First-principles data

formula & space group & case & functional & result \\
\hline
MgPtZn & Amm2, no. 38 & - & PET-MAD-S 1.6 (machine-learned potential) & volume 15 Å³ per atom \\
Na₂AgF₃ & Immm, no. 71 & - & RPA@r²SCAN & formation energy -2.3 eV per atom \\
Cd3HgS3Te & Pc & - & HISS & hole mass (harmonic mean over directions) 0.394 m_e; energy of mixing from Hg4S3Te and Cd4S3Te in the Pmn21 structure 0.646 meV/atom \\
Al₆BAs₇ & R3m, no. 160 & using the Al₆BP₇ cell parameters & DFT (r2SCAN) & mean distance to the nearest neighbour 2.292 Å; mean distance from the As site to its first shell of neighbours 2.324 Å \\